Calculations on a substitutional Sn impurity at the As site (Sn_As) in a sheet of MnAsS4 (1/6 substitution) with r²SCAN yield a density of states within about 0.4 eV of the Fermi level of 0.165 states/eV per atom, a spin polarisation near the Fermi level of -2.49 %, a net spin moment of the cell of 13.93 μB and a largest spin moment on one atom of 2.874 μB.
With vdW-DF3-opt2, we obtain for a neutral Al-on-Pd antisite in PdCuZnAl (P4mm) (32-atom cell) a density of states within about 0.4 eV of the Fermi level of 0.272 states/eV per atom.
Calculations on PdTa (No. 129) with GAM yield a density of states within about 0.4 eV of the Fermi level of 0.669 states/eV per atom.
With TASK, we obtain for a neutral vacant Se site (Va_Se) in Ni2Se3 (No. 167) (30 atoms per supercell) a density of states within about 0.4 eV of the Fermi level of 0.588 states/eV per atom.
Calculations on Si substituting for Sb (site 3 of 3) in GaBPSb (Cm) (1 in 6) with r²SCAN yield a density of states within about 0.4 eV of the Fermi level of 0.076 states/eV per atom.
Calculations on a substitutional W impurity at the Ge site (W_Ge) in Hf5Ge3 (No. 193) (1/12 substitution) with PBEsol yield a density of states within about 0.4 eV of the Fermi level of 0.572 states/eV per atom.
With PBEsol, we obtain for Ag8Rh (No. 139) a density of states within about 0.4 eV of the Fermi level of 0.472 states/eV per atom.
Calculations on Mo4C3Si (Pmm2) with HISS yield a density of states within about 0.4 eV of the Fermi level of 0.248 states/eV per atom.